Calculated properties

| Crystal | Symmetry | System | Theory | Distance from the Er atom to its nearest neighbour, Te (charge 0) [Å] | Displacement of the Er atom from the lattice site (charge 0) [Å] |
|---|---|---|---|---|---|
| BiSbTe3 | P2/m, No. 10 | Er replacing Bi (Er_{Bi}), alloy with ordered site occupancies | DD-RSH-CAM | 3.06 | 0.16 |